ordered Mg₀.₂₅Zn₀.₇₅Rh [R3̄m, rhombohedral]
functional: PET-MAD-S 1.6 (machine-learned potential)
remark: without LO-TO splitting
highest-frequency Γ mode without LO–TO splitting: 319 cm^-1

Cu₄GaTe₅ [R3m, rhombohedral]
functional: DFT-PBEsol
remark: without LO-TO splitting
highest-frequency Γ mode without LO–TO splitting: 237 cm^-1

Hg5S2Se2Te [I-4m2]
functional: Stillinger-Weber (force field)
remark: without LO-TO splitting
highest-frequency Γ mode without LO–TO splitting: 339 cm^-1

RhZn₂Ga [P2₁/m, monoclinic]
functional: PET-OMAD-S (machine-learned potential)
remark: without LO-TO splitting
highest-frequency Γ mode without LO–TO splitting: 252 cm^-1

Ni₂SnAs [Pmmn, orthorhombic]
functional: MACE-MPA-0 (machine-learned potential)
remark: without LO-TO splitting
highest-frequency Γ mode without LO–TO splitting: 274 cm^-1

PtCu₅Zn₆ [Immm, orthorhombic]
functional: DFT (r2SCAN)
remark: doubtful: it relaxed to a cell whose proportions differ from the given one's by over 8%; without LO-TO splitting
highest-frequency Γ mode without LO–TO splitting: 218 cm^-1

Cd6S5Te [C2]
functional: Stillinger-Weber (force field)
remark: without LO-TO splitting
highest-frequency Γ mode without LO–TO splitting: 374 cm^-1

Cs₂PdTe₂ [Immm, orthorhombic]
functional: PET-OMAD-S (machine-learned potential)
remark: without LO-TO splitting
highest-frequency Γ mode without LO–TO splitting: 198 cm^-1

Ga₂AlB₂P₅ [Cm, monoclinic]
functional: DFT-PBEsol
remark: without LO-TO splitting
highest-frequency Γ mode without LO–TO splitting: 708 cm^-1

YHf₄Co₅ [P4/mmm, tetragonal]
functional: DFT-PBEsol
remark: without LO-TO splitting
highest-frequency Γ mode without LO–TO splitting: 199 cm^-1

Mn₂Pt₅Zn [Pbam, orthorhombic]
functional: DFT-PBEsol
remark: without LO-TO splitting
highest-frequency Γ mode without LO–TO splitting: 227 cm^-1

In2Ga4Te3S3 [Cm]
functional: rVV10
remark: without LO-TO splitting
highest-frequency Γ mode without LO–TO splitting: 302 cm^-1

MnPt₆Ni₅ [P2/m, monoclinic]
functional: MACE-MPA-0 (machine-learned potential)
remark: without LO-TO splitting
highest-frequency Γ mode without LO–TO splitting: 234 cm^-1

MnPtSe₄ [C2/m, monoclinic]
functional: rVV10
remark: not the ground state; without LO-TO splitting
highest-frequency Γ mode without LO–TO splitting: 246 cm^-1

Ti₆PtTe₂ [P6̄2m, hexagonal]
functional: DFT-PBEsol
remark: without LO-TO splitting
highest-frequency Γ mode without LO–TO splitting: 308 cm^-1

BaPtZn [P6₃/mmc, hexagonal]
functional: PET-OMat-S (machine-learned potential)
remark: without LO-TO splitting
highest-frequency Γ mode without LO–TO splitting: 166 cm^-1